Simulation summary

Task: estimate the HSE06 hybrid DFT result for oxygen interstitial (O_i) in amorphous In-Zn oxide with In:Zn = 1:1 (at a site where it rests at charge 0 as a peroxide ion, with O bonded to Zn at 1.94 Å, In at 2.22 Å, Zn at 2.38 Å, and O bonded to Zn at 1.95 Å, In at 2.28 Å, Zn at 2.47 Å, Fermi level at the conduction band minimum, against ½O2) (remark: a learned potential made the glass; not checked against measurements, and a related check on crystals missed; a single hole may be bound too weakly; one site in one model).
Answer: E^f (q = -1) 1.03 eV

Task: estimate the harmonic transition-state theory on optB88-vdW//rev-vdW-DF2 result for the reaction AlCpCl* → Al(Cp)* + Cl* on Al-terminated RuAl(100) (remark: the same calculation in rev-vdW-DF2 missed its lab check on barriers; a lower minimum than the products' lies just after the saddle).
Answer: log10(k_rev/s⁻¹) at 300 °C, per site at unit coverages 11.3